According to DFT (PBEsol), Br4 Ge1 K2 (space group C2/m, No. 12) (-0.5% biaxial strain in the (001) plane) has a lowest optical phonon at the zone centre (negative if imaginary) of 14.42 cm⁻¹, a mean electronic relative permittivity of 4.119 and a long-wavelength refractive index (mean over directions) of 2.030.

According to DFT (PBEsol), gamma′-Ni3Al (space group Pm-3m) (+1.2% biaxial strain in the (110) plane) (remark: without LO-TO splitting) has a highest zone-center phonon of 341 cm-1.

At the r2SCAN meta-GGA level, Ag2 I4 In1 Tl1 (space group P2/m, No. 10) (on the lattice of Na2TlInI4) shows a theoretical band gap of 2.17 eV.

At the HSE06+D3 level, CH₄ (space group C2/c, No. 15) (at 6 GPa) shows a volume of 6.0 Å³/atom.

At the DFT (PBEsol) level, Li2SnO3 (space group Cmc21) shows a bulk modulus of 61 GPa.

According to SCAN+rVV10, B5P2AsBi2 (space group C2) (at 5 GPa) has a theoretical band gap of 1.09 eV.

At the DFT (PBEsol) level, Ga4AlP3Sb2 (space group R3m) (remark: without LO-TO splitting) shows a highest zone-center phonon of 429 cm-1.

At the DFT (PBEsol) level, Ge2 Ru2 Y1 (space group I4/mmm, No. 139) shows a lowest optical phonon at the zone centre (negative if imaginary) of 113.2 cm⁻¹, a resistivity from phonons at 300 K (in the basal plane) of 27.85 μΩ cm, a resistivity from phonons at 300 K (along c) of 14.07 μΩ cm, an electron-phonon coupling constant λ of 0.334 and an electrons' mean free path at 300 K of 6.519 nm.

At the r2SCAN+SOC level, Cu2 La1 Ni3 (space group P6/mmm, No. 191) (-1.2% biaxial strain in the (0001) plane) shows a volume of 14.2 Å³/atom.

At the LAK level, Mg1 Ti2 Zr1 (space group P4mm, No. 99) shows a density of states within about 0.2 eV of the Fermi level of 0.824 states/eV per atom.

At the PET-OMat-S (machine-learned potential) level, Al1 Ga2 In4 P7 (space group Imm2, No. 44) shows a volume of 23.9 Å³/atom.

At the HSE06+D3(BJ) level, Ga3 In3 S1 Se5 (space group Cm, No. 8) shows a volume of 25.5 Å³/atom.